Computed values

| crystal | system | functional | remark | result |
|---|---|---|---|---|
| a free-standing (001) film of 6 cation layers cut from monoclinic (P21/c) HfO2 | with 3 H2O taken up on each face per 26 Å² cell | r2SCAN+rVV10 | not checked against measurements | CN_eff (cation layer 1 from the surface, two-face average) 6.6; CN_eff (cation layer 2 from the surface, two-face average) 6.7; CN_eff (cation layer 3 from the surface, two-face average) 6.8 |
| free-standing (110) slab of monoclinic (P21/c) Hf0.5Zr0.5O2 with 4 cation layers | Hf/Zr/Hf/Zr plane sequence, bare faces | r2SCAN+rVV10 | not checked against measurements | CN_eff (cation layer 1 from the surface, two-face average) 5.3; CN_eff (cation layer 2 from the surface, two-face average) 6.35 |
| Pca2_1 ZrO2 (101) slab in vacuum (8 cation layers) | polarization along c, 1 F⁻ adsorbed on the positive surface and 1 O replaced by F on the negative surface per 37 Å² cell | r2SCAN+rVV10 | not checked against measurements | effective CN in cation plane 1, counted from the surface toward which the polarization points 5.1; effective CN in cation plane 2, counted from the surface toward which the polarization points 6.6; effective CN in cation plane 3, counted from the surface toward which the polarization points 6.8; effective CN in cation plane 4, counted from the surface toward which the polarization points 6.7; effective CN in cation plane 5, counted from the surface toward which the polarization points 6.6; effective CN in cation plane 6, counted from the surface toward which the polarization points 6.7 |